compound  symmetry  case  experimental value  method  remark  result
OsSe2 (osmium selenide)  No. 205  S(Se) center, sublattice concentration 1/16  -  PET-MAD-S 1.6 (machine-learned potential)  -  substitution energy -0.19 eV
TiO2-II  Pbcn  (010) surface, 11.0 Å film  TiO2 (rutile, P42/mnm): mean surface energy 2.2 J/m² (surface enthalpy)  DFT-PBE  doubtful: it includes the strain energy of another functional's geometry  surface energy 0.80 J/m²
LiNbO3-type ZnSnO3  R3c  -  band gap 3.4 eV  DFT-HSE06  -  computed band gap 3.01 eV
In2Ga3AlSb6 (indium gallium aluminum antimonide)  No. 6  -  -  DFT (LDA)  -  energy of mixing from In5AlSb6 and Ga5AlSb6 in the Pm structure 11.79 meV/atom
PbSiGe2  No. 115  As(Ge) center, sublattice concentration 1/16  -  DFT (LDA)  -  density of states within about 0.4 eV of the Fermi level 0.147 states/eV per atom
MoPt2-type Pt2W  -  Nb(W) center, sublattice concentration 1/9  -  DFT-PBE  -  density of states within about 0.4 eV of the Fermi level 0.514 states/eV per atom
BN  No. 187  neutral V(N) center (site 2 of 2), cell size N_atoms = 36  -  DFT-r2SCAN  -  net spin moment of the cell 1 μB; largest spin moment on one atom 0.106 μB
ordered Ga1.5Al0.5O3  No. 146  neutral V(Ga) center (site 3 of 3), cell size N_atoms = 40  -  DFT-PBE  -  mean outward shift of the defect site's first shell of neighbours 0.161 Å; largest shift of a host atom 0.227 Å